First-principles data

Ca2Zn2As3 (C2/m) | r2SCAN | hole effective mass along [010]: 0.16 m_0 | hole effective mass at 3° from the c* axis: 0.63 m_0 | hole band mass in a direction inclined at 3° to [100]: 3.0 m_0
Cs3Mo4O4(PO4)3 (P1) | r2SCAN+U | hole mass parallel to the c-axis: 2.1 m_0 | hole effective mass along [010]: 7.6 m_0 | effective mass of holes normal to the (100) plane: 43 m_0
YbAg3Cl6 (P-1) | r2SCAN+rVV10 | m_h* at 12° from [11−1]: 2.8 m_0 | m_h* at 25° from [1−10]: 4.4 m_0 | hole effective mass at 20° from the c* axis: 7.5 m_0
Ni3PoO6 (R3) | r2SCAN+U | ab-plane hole mass: 3.8 m_0 | hole mass parallel to the c-axis: 3.5 m_0
PrTm3S6 (P2_1/m) | r2SCAN | m_h* at 3° from [10−1]: 0.35 m_0 | hole effective mass along [010]: 1.4 m_0 | m_h* at 5° from [101]: 1.9 m_0
Ac2Be2SiO7 (P-42_1m) | r2SCAN | ab-plane hole mass: 2.4 m_0 | hole mass parallel to the c-axis: 2.5 m_0
Na2CdGe2S6 (Cc) | r2SCAN | hole mass parallel to the c-axis: 1.2 m_0 | hole effective mass along [010]: 1.6 m_0 | effective mass of holes normal to the (100) plane: 3.7 m_0
Na2Bi(AsO4)(CO3) (P2_1/m) | r2SCAN | hole effective mass along [010]: 0.63 m_0 | hole band mass in a direction inclined at 4° to [100]: 5.8 m_0 | hole effective mass at 4° from the c* axis: 26 m_0